DFT results

At the HSE06 on r2SCAN geometries level, an O atom (bonded to 4 Zn; 2.60 Å from the defect) at interstitial H (charge +1; as a hydroxyl; nearest metals Zn at 2.3 Å, Ga at 2.4 Å, Zn at 2.4 Å, In at 2.6 Å and Zn at 2.7 Å) in a-InGaZnO4 (cooling rate 3 K/ps) (remark: such values missed their lab check; a learned potential made the glass; the sign means little, as η is near 1) shows a quadrupole coupling C_Q of ¹⁷O of -1.53 MHz.

According to ωB97M-V/SMD//B3LYP-D4, the aqueous cleavage of the In-O bond of In(OH)F(H2O)-OIn(OH)2(H2O) (a cluster model of In2O3) by HF (3 further explicit waters, etchant at 1 mol/L, a path on which the metal first binds the new group) (remark: this method missed its lab check; the change with temperature is unreliable; the metal has fewer neighbors than in many solids, so may react far more easily than its film; the metal may hold too few waters; ωB97M-V's barriers on metals are below measured ones; forms with a further bridge, which can be much lower, were left out) has a Gibbs energy barrier at 80 °C (largest rise from the reactants or any minimum reached first) of 46.5 kJ/mol and a log10 of the Eyring rate per bond in s⁻¹ (80 °C, 1 mol/L of etchant) of 6.0.

According to HSE06 on r2SCAN+rVV10 geometries, strontium-doped ZrO2 in the polar Pca2_1 phase, Sr on 6.25% of cation sites with compensating V_O on 3.12% of O sites ((001) film, biaxial strain ε = 0%, one quasi-random cation arrangement in a Zr30Sr2O62 cell) (remark: not checked against measurements) has a computed band gap (counting any defect levels) of 5.0 eV.

According to B3LYP-D4/C-PCM, the second intermediate in the aqueous cleavage of the Si-H bond of Si(OSiH3)3-H (a cluster model of silicon's native oxide) by HF2⁻ (3 further explicit waters, etchant at 1 mol/L, associative path; at this point: adduct) has a Si-H distance (bond to the leaving group) of 1.484 Å, a Si-F distance (new bond) of 1.748 Å and an angle between the new bond and the bond to the leaving group of 87 degrees.

At the RPBE on rescaled rev-vdW-DF2 geometries level, substitutional N at the Nb site 4.1 Å below the Si-terminated NbSi2(10-12) surface (N does not stay on-site when relaxed) (remark: the same calculation in rev-vdW-DF2 missed its lab check on pure metals) shows a substitution energy (N taken from gaseous NH3 minus 3/2 H2, Nb returned to solid Nb) of 5.42 eV.

At the r2SCAN+rVV10 level, a C atom (in C8H25N4Zr; bonded to 3 H and N; one of 8 alike) of reacted Zr(NMe2)4 (turned into C8H25N4Zr (with H from the slab, on O)) on OH-terminated α-quartz SiO2(0001) with 9.7 OH nm⁻² as geminal silanols (surface coverage 0.70 nm⁻²) (remark: other products may be lower) shows a shortest bond length C-H of 1.09 Å, a longest bond length C-H of 1.10 Å, a bond length C-N of 1.44 Å and a height above the adsorbate-free surface's top heavy atom of 3.2 Å.

At the DFT-HSE06 level, F replacing C neighboring a Si vacancy defect in 4H-SiC (4H polytype, charge +1, spin 1, on the hexagonal site of Si and the quasi-cubic site of C, about Cs symmetry, nucleus: Si with 4 C at 1.83 to 1.90 Å, 1.83 Å from the atom with the most spin, mean of 2 alike, the higher in isotropic coupling's size of 2 such) shows a net spin on the atom (in its Voronoi cell) of 0.010 electrons, a net s spin on the atom (in its PAW sphere) of -0.002 electrons, a net p spin on the atom (in its PAW sphere) of -0.004 electrons and a net d spin on the atom (in its PAW sphere) of 0.009 electrons.

At the harmonic transition-state theory on r2SCAN+rVV10//rev-vdW-DF2 level, the reaction cyclo[CH(SiH3)CHCHCHCH]* → cyclo[CH(SiH2)CHCHCHCH]* + H* on Si-terminated tetragonal MoSi2(112) (remark: the same calculation in rev-vdW-DF2 missed its lab check on barriers; the surface itself rearranges) shows a log10 of the backward rate constant in s⁻¹ (300 °C, per site at unit coverages) of -4.9.

At the harmonic transition-state theory on RPBE//rev-vdW-DF2 level, the loss of one H atom from adsorbed CH3C(O)CHC(O)CHO to the Cu(111) surface, leaving CH3C(O)CHC(O)CO* and H* shows a log10 of the forward rate constant in s⁻¹ (200 °C) of 9.0, a log10 of the forward rate constant in s⁻¹ (300 °C) of 9.9, a log10 of the forward rate constant in s⁻¹ (400 °C) of 10.6 and a log10 of the backward rate constant in s⁻¹ (300 °C, per site at unit coverages) of 9.2.

According to LAK with a full core hole on r2SCAN geometries, an O atom (neighbours In at 2.02 Å (which has 4 O), In at 2.06 Å (5 O), In at 2.16 Å (6 O)) in amorphous InGaO_x (In/Ga = 1/1) (no defects, quench #1, broadening = 1 eV, energy calibrated to expt. ZnO peak) (remark: not checked against measurements; a learned potential made the glass) has a peak cross-section of the O K-edge absorption (1st of 3 peaks) of 0.90 Mb, a peak cross-section of the O K-edge absorption (2nd of 3 peaks) of 0.69 Mb and a peak cross-section of the O K-edge absorption (3rd of 3 peaks) of 0.60 Mb.

At the vdW-DF2 level, HF adsorbed on the clean ZrN(100) surface (coverage 0.73 per nm², reacted: split into F (on Zr) and H (on Zr), 1 F-H bond opened) shows a shortest bond from adsorbate F to surface Zr of 1.99 Å.

At the rev-vdW-DF2 level, Si2Cl6* → 2 SiCl3* on Si-terminated CoSi2(111) (remark: this method missed its lab check; only an estimate, as no saddle converged) shows an activation barrier from the adsorbed reactant of 1.58 eV and an energy of the transition state relative to the gas-phase reactant of 1.09 eV.

According to optB88-vdW//rev-vdW-DF2, the reaction Ti(HN(CH3)2)(N(CH3)2)(NH)* → Ti(N(CH3)2)(NH)* + HN(CH3)2* on N/Ti-terminated TiN(100) (remark: the same calculation in rev-vdW-DF2 missed its lab check) has an activation barrier from the adsorbed reactant of 0.61 eV.

According to PBE0-D3(BJ)//ωB97X-D3(BJ), the gas-phase oxidative addition RhCl(CO) + CH4 → RhH(CH3)Cl(CO) (remark: the same calculation in ωB97M-V missed its lab check on activation energies) has an activation enthalpy at 298 K (from separated reactants, singlet path) of -1.6 kJ/mol.

According to r2SCAN+rVV10, rutile-structured TiO2 with V-for-Ti and N-for-O substitutions (2 and 2, respectively, per 8-f.u. supercell) (most stable ordering identified (P1), optimized at zero stress, undistorted rutile axes labeled so that a ≤ b) (remark: not checked against measurements) has a lattice constant a of 4.595 Å, a lattice constant b of 4.604 Å, a lattice constant c of 2.938 Å, a volume per formula unit of 31.08 Å³ and a largest deviation of a cell angle from 90° of 0.4 degrees.

At the r2SCAN+rVV10 level, a surface Hf atom (bonded to 6 O, and to Si of the adsorbate; 1.3 Å below the adsorbate-free surface's top heavy atom) beside reacted Si2H6 (split into SiH3 (on O) and SiH3 (on Hf)) on bare monoclinic HfO2(-111) (coverage 0.76 per nm²) (remark: other products may be lower) shows a shortest bond length Hf-O of 2.05 Å, a longest bond length Hf-O of 2.25 Å and a bond length Hf-Si (to the adsorbate) of 2.86 Å.

According to RPBE on rescaled r2SCAN geometries, a free-standing 0.8 nm thick (0001) film of MoP in P-6m2 (5 atomic layers, both faces Mo-terminated, 300 K, current along [1-100]) (remark: not checked against measurements; functionals differ widely on its moments) has a ballistic conductance per width of 10.2 G₀/nm, a ballistic conductance per cross-sectional area of 0.990 ×10¹⁵ S/m², a ratio to the bulk's ballistic conductance per area of 1.66 and a ratio to the bulk's conductivity (at the same constant relaxation time) of 0.854.

At the ωB97M-V//ωB97X-D3(BJ) level, the gas-phase ion-pair formation e⁻ + TiEtCl2 → TiEtCl⁺ + Cl⁻ + e⁻ (remark: not checked against measurements) shows a thermochemical threshold energy at 0 K of 7.99 eV.

At the LAK on r2SCAN geometries level, an In atom (with a share of the trapped electrons; neighbours O at 2.16, 2.17, 2.26 and 2.28 Å; nearest metal In at 2.93 Å; 3.53 Å from the defect) at interstitial H (charge -1; as a hydroxyl; nearest metals In at 2.6 Å, In at 2.7 Å, In at 3.0 Å, In at 3.2 Å and In at 3.2 Å) in amorphous-phase In2O3 (remark: such values missed their lab check, which had only other elements; a learned potential made the glass; it may ionize in a larger cell; metals trap two of the electrons, and in HSE06 such forms are almost never as stable as charge +1; includes a lasting rearrangement of the glass) shows a quadrupole coupling C_Q of ¹¹⁵In of 206 MHz and a field-gradient asymmetry η of 0.61.

At the r2SCAN+rVV10 on rescaled rev-vdW-DF2 geometries level, the NiAl(110) slab with one In atom substituted at the Al site 2.1 Å below its Al/Ni-terminated surface (remark: the same calculation in rev-vdW-DF2 missed its lab check on pure metals) shows a substitution energy (In taken from gaseous InH3 minus 3/2 H2, Al returned to solid Al) of -0.38 eV and a segregation energy (from the like site 4.2 Å deep, negative if this site is favored) of 0.11 eV.

According to transition-state theory on optB88-vdW//r2SCAN+rVV10, the reaction [C2H3O2]* + Ru(tmm)(CO)3 → [C2H3O2]Ru(tmm)(CO)2* + CO (Ru(tmm)(CO)3 = tricarbonyl(trimethylenemethane)ruthenium) at a full inhibitor layer of acetic acid (bound by AcOH + OH* → C2H3O2* + H2O; 3.9 per nm²) on amorphous Ta2O5 film surface with an areal OH density of 4.7/nm² (at a gas pressure of 10 Pa, in a 1.27 nm² simulation cell) (remark: not checked against measurements; from a constrained structure, not a true saddle; one patch of a glass that a learned potential made; the slab has a lower form; with estimated vibrations) has a log10 of the net rate per site in s⁻¹, ignoring competing reactions (150 °C) of -11.3, a log10 of the net rate per site in s⁻¹, ignoring competing reactions (250 °C) of -9.3 and a log10 of the net rate per site in s⁻¹, ignoring competing reactions (350 °C) of -7.8.

At the ωB97M-V/C-PCM//B3LYP-D4 with no outer waters and a literature proton hydration energy level, the aqueous acid–base equilibrium [Co(C6H6O7)(H2O)3] ⇌ H⁺ + [Co(C6H5O7)(H2O)3]⁻ (ligand, in any protonation state: citrate) (remark: the same calculation in ωB97M-V/SMD missed its lab check) shows a pKa at 25 °C of 3.8.

At the r2SCAN-D4//ωB97X-D3(BJ) level, the gas-phase dissociative electron attachment e⁻ + LiBr → Li⁻ + Br (remark: not checked against measurements) shows a thermochemical threshold energy at 0 K of 3.73 eV.

At the optB88-vdW//rev-vdW-DF2 level, OBO adsorbed on the Ru(0001) surface (remark: the same calculation in rev-vdW-DF2 missed its lab check) shows a formation energy (against H2O(g), BH3(g) and H2(g)) of -2.97 eV.

According to ωB97M-V/SMD//B3LYP-D4, the second intermediate in the aqueous cleavage of the Si-O bond of SiF3-OSO2OH (a cluster model of SiO2 in sulfuric acid) by acid hydrolysis with H3O⁺ (3 further explicit waters, etchant at 1 mol/L, associative path; at this point: adduct) has a Si-O Wiberg bond order (bond to the leaving group) of 0.48, an intrinsic atomic orbital charge on the central Si of 1.98 e and an intrinsic atomic orbital charge on the leaving O of -0.91 e.

According to r2SCAN+rVV10, the reaction C4H7O* → C3H7* + CO* at a full inhibitor layer of butanoic acid (bound by nPrCOOH → C4H7O* + O* + ½ H2; 4.0 per nm²) on clean W(110) (1.48 nm² supercell) has a Bader charge of the reacting W atom at the transition state of 1.13 e.

At the scalar-relativistic PBE0 level, an isolated system of one neutral argon atom and one neutral molybdenum atom (lowest state found, E(AB) − E(A) − E(B)) (remark: not checked against measurements) shows an interaction energy (0.6 Å apart) of 799.1 eV, an interaction energy (0.7 Å apart) of 491.7 eV, an interaction energy (0.8 Å apart) of 309.2 eV, an interaction energy (0.9 Å apart) of 193.2 eV, an interaction energy (1 Å apart) of 123.7 eV and an interaction energy (1.1 Å apart) of 82.29 eV.

At the r2SCAN+rVV10 level, SiF2 adsorbate on dimerized Si0.5Ge0.5(100), 2×1 reconstruction, every dimer atom carrying exactly one H (molecular adsorbate, areal density 0.82 nm⁻²) (remark: one random arrangement of the alloy; at best metastable, as a reacted form is lower in r2SCAN+rVV10) shows a shortest bond from adsorbate Si to surface H of 1.86 Å and a largest change in Si-F bond length on adsorption of 0.028 Å.

At the DFT-r2SCAN level, an O atom (bonded to 4 Zn; 3.77 Å from the defect) at interstitial H (charge -1; as H on metal; nearest metals Zn at 1.7 Å, Zn at 1.8 Å, In at 2.7 Å, Zn at 2.7 Å and Zn at 2.9 Å) in amorphous In-Zn oxide (In:Zn = 1:3) (remark: such values missed their lab check; a learned potential made the glass; usually not the lowest form at this charge) shows a quadrupole coupling C_Q of ¹⁷O of 2.17 MHz and a field-gradient asymmetry η of 0.28.

According to ωB97X-D3(BJ), gaseous GeEtCl (name: chloro(ethyl)germanium) has a Hirshfeld charge on the Ge atom of 0.32 e, a Hirshfeld charge on the ethyl ligand of -0.11 e and a Hirshfeld charge on the Cl atom of -0.21 e.

According to transition-state theory with Eckart tunneling on ωB97M-V//ωB97X-D3(BJ), the gas-phase reaction CH3CH2OH + Si(OCH3)(OSiH3)3 → Si(OH)(OSiH3)3 + CH3CH2OCH3 (second reactant: a molecular model of a methoxy group; surface modeled: silica) (remark: not checked against measurements) has a log10 of the rate constant in cm³ molecule⁻¹ s⁻¹ (100 °C, high-pressure limit) of -53.5, a log10 of the rate constant in cm³ molecule⁻¹ s⁻¹ (200 °C, high-pressure limit) of -45.5, a log10 of the rate constant in cm³ molecule⁻¹ s⁻¹ (300 °C, high-pressure limit) of -40.2 and a log10 of the rate constant in cm³ molecule⁻¹ s⁻¹ (400 °C, high-pressure limit) of -36.5.

According to DFT-PBEsol, randomly placed Si atoms on W sites in WSi2 in I4/mmm (5.8 per 100 lattice sites, or 17% of the W sites) has a root-mean-square displacement of the atoms from their lattice sites of 0.14 Å and a largest principal strain against the perfect crystal at equal volume (in any cell, uncertain by up to 2 points) of 0.9 %.